| crystal | system | functional | remark | result |
|---|---|---|---|---|
| hydroxylated m-HfO2(-111) slab with 2.3 singly coordinated and 2.3 bridge-bonded OH groups per nm² of surface | C atom (in C5H12CuSi; bonded to H, C, Si and Cu) of the adsorbed product of the step O-H* + Cu(hfac)(vtms) → O-Cu(vtms)* + Hhfac (vtms = vinyltrimethylsilane), surface coverage 0.76 nm⁻² | HSE06 ΔSCF on r2SCAN+rVV10 geometries | not checked against measurements; the product may have lower forms; less sure, as electrons probably drifted into a level that the hole pulls down | core-level C 1s binding-energy shift (relative to C bonded to H, C, Si and Cu in gaseous Cu(hfac)(vtms)) -0.80 eV |
| dried amorphous SiO2, with strained, exposed Si and 1.4 free OH per nm² | C atom (bonded to H, C and N; one of 2 alike) of intact adsorbed imidazole, coverage 0.69 per nm² | HSE06 ΔSCF on r2SCAN+rVV10 geometries | not checked against measurements; one small patch, and a learned potential made the glass; the surface is metastable, as it has a lower form | core-level C 1s binding-energy shift (relative to C bonded to H, C and N in gaseous imidazole, a mean over 2 such atoms) 1.62 eV |
| hydroxyl-covered (0001) face of alpha-Al2O3 bearing 15.3 bridged OH groups per square nanometre | C atom (in C9H24N3Zr; bonded to 2 H, N and C; one of 3 alike) of the adsorbed product of the step O-H* + Zr(NEtMe)4 → O-Zr(NEtMe)3* + HNEtMe, surface coverage 0.73 nm⁻² | PBEsol ΔSCF on r2SCAN+rVV10 geometries | not checked against measurements; the product may have lower forms | core-level C 1s binding-energy shift (relative to C bonded to 2 H, N and C in gaseous Zr(NEtMe)4) -1.41 eV |